According to LDA, anatase-type TiO2 with Hf occupying 2 of the Ti sites in 8 formula units (one quasirandom arrangement, vanishing stress tensor, sp. gr. C2/m, ideal anatase crystal axes labeled so that a ≤ b) (remark: the same calculation in PBEsol on the r2SCAN+rVV10 structure missed its lab check; functionals give different space groups) has an ε∞ along a of 6.20, a relative permittivity at optical frequencies for E ∥ b of 6.07 and an optical dielectric constant along the c axis of 5.58.
According to LDA, perovskite CaGeO3 (stress-free, space group Pnma, pseudocubic axes a ≤ b ≤ c) (remark: the same calculation in PBEsol on the r2SCAN+rVV10 structure missed its lab check) has an ε∞ along a of 4.38, a relative permittivity at optical frequencies for E ∥ b of 4.42 and an optical dielectric constant along the c axis of 4.42.
According to PBEsol on r2SCAN+rVV10 geometries, rutile-type TiO2 with 2 substitutional Sc on the Ti sublattice and 1 vacancy on the O sublattice per 8-formula-unit cell (most stable of the arrangements considered, (110) epilayer, -2% equibiaxial strain, symmetry Imm2, ideal rutile lattice directions, a no longer than b) (remark: this method missed its lab check; for one orientation of the dopants) has an ε∞ along a of 5.57, a relative permittivity at optical frequencies for E ∥ b of 5.57 and an optical dielectric constant along the c axis of 6.24.
According to PBEsol, the Ruddlesden-Popper phase Ca4Hf3O10 (SG P21/c, stress = 0, ideal RP axes a ≤ b) (remark: the same calculation in PBEsol on the r2SCAN+rVV10 structure missed its lab check; the Ruddlesden-Popper cell can't hold tilts that may lower it) has an ε∞ along a of 4.27, a relative permittivity at optical frequencies for E ∥ b of 4.27 and an optical dielectric constant along the c axis of 4.20.
According to PBEsol, the Ruddlesden-Popper phase Sr3Ti2O7 ((001) film clamped to the lattice of LaNiO3, space group Ccce, the ideal Ruddlesden-Popper cell's axes a ≤ b) (remark: the same calculation in PBEsol on the r2SCAN+rVV10 structure missed its lab check) has an ε∞ along a of 5.60, a relative permittivity at optical frequencies for E ∥ b of 5.60 and an optical dielectric constant along the c axis of 5.21.
According to LDA, perovskite LaLuO3 ((001) film at +3% biaxial strain, space group P21/m, pseudocubic axes a ≤ b) (remark: the same calculation in PBEsol on the r2SCAN+rVV10 structure missed its lab check) has an ε∞ along a of 4.71, a relative permittivity at optical frequencies for E ∥ b of 4.50 and an optical dielectric constant along the c axis of 4.67.
At the PBEsol level, the rutile modification of TiO2 ((100) film strained 25% of the way to the lattice of RuO2, space group Pnn2, the ideal rutile cell's axes) (remark: the same calculation in PBEsol on the r2SCAN+rVV10 structure missed its lab check) shows an ε∞ along a of 7.42, a relative permittivity at optical frequencies for E ∥ b of 7.38 and an optical dielectric constant along the c axis of 8.64.
At the LDA level, Ca-doped SrTiO3 perovskite (4 Ca replacing Sr per 8 f.u.) (one quasi-random cell, (001) film clamped to the lattice of SrVO3, space group Pm, pseudocubic axes a ≤ b) (remark: the same calculation in PBEsol on the r2SCAN+rVV10 structure missed its lab check; for one orientation of the dopants) shows an ε∞ along a of 6.24, a relative permittivity at optical frequencies for E ∥ b of 6.29 and an optical dielectric constant along the c axis of 5.90.
At the PBEsol level, LaErO3 with the perovskite structure (Pnma, cell relaxed at zero pressure, pseudocubic frame with a ≤ b ≤ c) (remark: the same calculation in PBEsol on the r2SCAN+rVV10 structure missed its lab check) shows an ε∞ along a of 4.74, a relative permittivity at optical frequencies for E ∥ b of 4.74 and an optical dielectric constant along the c axis of 4.50.
According to LDA, Ba-doped SrTiO3 perovskite (4 Ba replacing Sr per 8 f.u.) (1 SQS, stress = 0, SG Cc, pseudocubic a ≤ b ≤ c) (remark: the same calculation in PBEsol on the r2SCAN+rVV10 structure missed its lab check) has an ε∞ along a of 6.40, a relative permittivity at optical frequencies for E ∥ b of 6.40 and an optical dielectric constant along the c axis of 6.32.
At the PBEsol on r2SCAN+rVV10 geometries level, rutile TiO2 with 1 Ti replaced by Pb and 2 O by F in a supercell of 8 formula units (zero-stress geometry, most favorable configuration found, SG Imm2, directions from the ideal rutile cell, a ≤ b) (remark: this method missed its lab check) shows an ε∞ along a of 5.82, a relative permittivity at optical frequencies for E ∥ b of 5.82 and an optical dielectric constant along the c axis of 6.39.
According to PBEsol on r2SCAN+rVV10 geometries, perovskite SrHfO3 with 1 La for Sr and 1 N for O in 8 formula units (lowest arrangement found, stress-free, space group Pm, pseudocubic axes a ≤ b ≤ c) (remark: this method missed its lab check) has an ε∞ along a of 4.64, a relative permittivity at optical frequencies for E ∥ b of 4.63 and an optical dielectric constant along the c axis of 4.71.
At the LDA level, perovskite-type SrTiO3 co-doped on the Ti sublattice with 1 Y and 1 Nb per 8 formula units (minimum-energy configuration among those sampled, fully optimized, P1 symmetry, a ≤ b ≤ c in pseudocubic notation) (remark: the same calculation in PBEsol on the r2SCAN+rVV10 structure missed its lab check) shows an ε∞ along a of 5.47, a relative permittivity at optical frequencies for E ∥ b of 5.58 and an optical dielectric constant along the c axis of 5.57.
At the PBEsol on r2SCAN+rVV10 geometries level, (Y, Al) co-substituted perovskite SrTiO3 (3 Y on Sr sites and 3 Al on Ti sites per 8 formula units) (single stress-free SQS cell, P1, axes apc ≤ bpc ≤ cpc) (remark: this method missed its lab check) shows an ε∞ along a of 5.41, a relative permittivity at optical frequencies for E ∥ b of 5.41 and an optical dielectric constant along the c axis of 5.33.
According to PBEsol, (Mg, La) co-substituted perovskite SrTiO3 (1 Mg on Ti sites and 2 La on Sr sites per 4 formula units) (minimum-energy configuration among those sampled, fully optimized, P1 symmetry, a ≤ b ≤ c in pseudocubic notation) (remark: the same calculation in PBEsol on the r2SCAN+rVV10 structure missed its lab check) has an ε∞ along a of 5.63, a relative permittivity at optical frequencies for E ∥ b of 5.49 and an optical dielectric constant along the c axis of 5.52.
At the PBEsol level, anatase-type TiO2 with Sn occupying 1 of the Ti sites in 8 formula units ((001) film at +2% biaxial strain, space group P2, the ideal anatase cell's axes a ≤ b) (remark: the same calculation in PBEsol on the r2SCAN+rVV10 structure missed its lab check) shows an ε∞ along a of 6.37, a relative permittivity at optical frequencies for E ∥ b of 6.37 and an optical dielectric constant along the c axis of 6.06.
At the PBEsol level, an anatase cell of 12 TiO2 units in which lead replaces 1 of the titanium atoms and 1 oxygen atom is missing (energetically preferred among sampled configurations, mechanically free, P1 structure, axes a ≤ b of the anatase parent cell) (remark: the same calculation in PBEsol on the r2SCAN+rVV10 structure missed its lab check; the anatase cell is partly reconstructed) shows an ε∞ along a of 6.28, a relative permittivity at optical frequencies for E ∥ b of 6.51 and an optical dielectric constant along the c axis of 5.88.
According to LDA, rutile TiO2 with 1 Sr for Ti and 1 O vacancy in 8 formula units (lowest arrangement found, stress-free, space group Cm, the ideal rutile cell's axes a ≤ b) (remark: the same calculation in PBEsol on the r2SCAN+rVV10 structure missed its lab check; its symmetry isn't settled) has an ε∞ along a of 5.29, a relative permittivity at optical frequencies for E ∥ b of 5.29 and an optical dielectric constant along the c axis of 5.88.
At the PBEsol level, rutile TiO2 with 1 Al for Ti and 1 F for O in 8 formula units (lowest arrangement found, (001) film at +2% biaxial strain, space group Cm, the ideal rutile cell's axes a ≤ b) (remark: the same calculation in PBEsol on the r2SCAN+rVV10 structure missed its lab check) shows an ε∞ along a of 6.00, a relative permittivity at optical frequencies for E ∥ b of 6.00 and an optical dielectric constant along the c axis of 7.28.
At the PBEsol on r2SCAN+rVV10 geometries level, (Y, F) co-substituted perovskite SrTiO3 (1 Y on Ti sites and 1 F on O sites per 4 formula units) (minimum-energy configuration among those sampled, fully optimized, P1 symmetry, a ≤ b ≤ c in pseudocubic notation) (remark: this method missed its lab check) shows an ε∞ along a of 5.18, a relative permittivity at optical frequencies for E ∥ b of 4.72 and an optical dielectric constant along the c axis of 4.91.
At the PBEsol on r2SCAN+rVV10 geometries level, rock-salt MgO with 1 Be for Mg in 16 formula units ((111) film at -1% biaxial strain, space group Cm, pseudocubic axes a ≤ b ≤ c) (remark: this method missed its lab check) shows an ε∞ along a of 3.16, a relative permittivity at optical frequencies for E ∥ b of 3.16 and an optical dielectric constant along the c axis of 3.17.
At the r2SCAN+rVV10 level, perovskite LaAlO3 (stress-free, space group Imma, pseudocubic axes a ≤ b ≤ c) (remark: not checked against measurements; its symmetry isn't settled; from finite fields, so perhaps 2-3% low) shows an ε∞ along a of 4.37, a relative permittivity at optical frequencies for E ∥ b of 4.41 and an optical dielectric constant along the c axis of 4.42.
At the PBEsol on r2SCAN+rVV10 geometries level, Ruddlesden-Popper Sr5Ti4O13 ((001) film at +0.5% biaxial strain, space group Ccc2, the ideal Ruddlesden-Popper cell's axes a ≤ b) (remark: this method missed its lab check; its symmetry isn't settled) shows an ε∞ along a of 5.84, a relative permittivity at optical frequencies for E ∥ b of 5.84 and an optical dielectric constant along the c axis of 5.67.
According to PBEsol, an anatase cell of 16 TiO2 units in which aluminum replaces 2 of the titanium atoms and 1 oxygen atom is missing (lowest-energy arrangement identified, zero stress, space group P2/m, ideal anatase cell setting with a ≤ b) (remark: the same calculation in PBEsol on the r2SCAN+rVV10 structure missed its lab check) has an ε∞ along a of 6.11, a relative permittivity at optical frequencies for E ∥ b of 5.91 and an optical dielectric constant along the c axis of 5.71.
At the PBEsol level, rutile TiO2 with 2 Al for Ti and 1 O vacancy in 8 formula units (lowest arrangement found, (101) film at -2% biaxial strain, space group P1, the ideal rutile cell's axes) (remark: the same calculation in PBEsol on the r2SCAN+rVV10 structure missed its lab check) shows an ε∞ along a of 5.65, a relative permittivity at optical frequencies for E ∥ b of 5.61 and an optical dielectric constant along the c axis of 6.49.
According to PBEsol, TiO2:Hf (rutile, 1 Hf_Ti in 8 f.u.) (stress-free, space group C2/m, the ideal rutile cell's axes a ≤ b) (remark: the same calculation in PBEsol on the r2SCAN+rVV10 structure missed its lab check) has an ε∞ along a of 6.69, a relative permittivity at optical frequencies for E ∥ b of 6.69 and an optical dielectric constant along the c axis of 8.05.
At the r2SCAN+rVV10 level, LaYO3 with the perovskite structure (Pnma, cell relaxed at zero pressure, pseudocubic frame with a ≤ b ≤ c) (remark: not checked against measurements; from finite fields, so perhaps 2-3% low) shows an ε∞ along a of 4.33, a relative permittivity at optical frequencies for E ∥ b of 4.33 and an optical dielectric constant along the c axis of 4.11.
According to PBEsol on r2SCAN+rVV10 geometries, Hf-doped SrTiO3 perovskite (1 Hf replacing Ti per 4 f.u.) (epitaxial (001) film, 0% in-plane biaxial strain, P1 symmetry, axes apc ≤ bpc) (remark: this method missed its lab check; for one orientation of the dopants) has an ε∞ along a of 5.55, a relative permittivity at optical frequencies for E ∥ b of 5.56 and an optical dielectric constant along the c axis of 5.49.
At the LDA level, rutile TiO2 with 1 Ba for Ti and 1 O vacancy in 8 formula units (lowest arrangement found, stress-free, space group Cm, the ideal rutile cell's axes a ≤ b) (remark: the same calculation in PBEsol on the r2SCAN+rVV10 structure missed its lab check; the rutile cell is partly reconstructed) shows an ε∞ along a of 5.29, a relative permittivity at optical frequencies for E ∥ b of 5.29 and an optical dielectric constant along the c axis of 5.81.
According to PBEsol, rutile-type TiO2 with 1 substitutional Pb on the Ti sublattice and 1 vacancy on the O sublattice per 8-formula-unit cell (most stable configuration found, cell and ions fully relaxed, Cm symmetry, ideal rutile axes (a ≤ b)) (remark: the same calculation in PBEsol on the r2SCAN+rVV10 structure missed its lab check; the rutile cell is partly reconstructed) has an ε∞ along a of 6.64, a relative permittivity at optical frequencies for E ∥ b of 6.64 and an optical dielectric constant along the c axis of 7.30.
According to PBEsol, the rutile modification of TiO2 ((100) film clamped to the lattice of RhO2, space group Pnn2, the ideal rutile cell's axes) (remark: the same calculation in PBEsol on the r2SCAN+rVV10 structure missed its lab check) has an ε∞ along a of 7.43, a relative permittivity at optical frequencies for E ∥ b of 7.20 and an optical dielectric constant along the c axis of 7.73.
At the PBEsol level, rocksalt-structured MgO ((111) film clamped to the lattice of TiN, space group Fm-3m, pseudocubic axes a ≤ b ≤ c) (remark: the same calculation in PBEsol on the r2SCAN+rVV10 structure missed its lab check; functionals give different space groups) shows an ε∞ along a of 3.17, a relative permittivity at optical frequencies for E ∥ b of 3.17 and an optical dielectric constant along the c axis of 3.17.